crystal & space group & system & method & remark & result \\
\hline
W$_{4}$Ta$_{3}$Mo$_{9}$ & Pm-3m & - & PET-OMat-S (machine-learned potential) & - & formation energy -0.11 eV/atom \\
Ta$_{5}$Mo(10-10) slab & P-3m1 & 15.9 Å thick film & DFT-HSE06 & doubtful: it includes the strain energy of another functional's geometry & surface energy 3.17 J/m2 \\
TiNb$_{10}$ & C2/m & - & HISS & - & calculated band gap 0.00 eV \\
Nb$_{8}$Fe(010) slab & Fmmm & 19.4 Å thick film & DFT-r2SCAN & - & mean distance to the nearest neighbour 2.669 Å; distance between the film's outermost nuclei 18.01 Å; shortest distance between two atoms 2.371 Å \\
Ba$_{2}$PtAs$_{2}$ & C2/m & - & DFT-HSE06 & - & calculated band gap 0.00 eV \\
Ba2FeNbO6 & Fm-3m & Ta substituting for Nb, 1 in 4 & PBEsol+DMFT & not the ground state & largest lasting moment of a d shell in the paramagnet 4.706 μB; largest instantaneous moment of a d shell 4.734 μB \\
Ti$_{4}$V$_{2}$C$_{3}$N$_{3}$ & P4mm & neutral point defect v$_{\mathrm{V}}$ (next to 5 C and 1 N), 48-atom simulation cell & DFT-r2SCAN & - & density of states within about 0.4 eV of the Fermi level 0.376 states/eV per atom \\
Hf$_{4}$GePN$_{2}$ & P-6m2 & neutral point defect He$_{\mathrm{i}}$, 32-atom simulation cell & DFT-r2SCAN & - & largest shift of a host atom 0.258 Å \\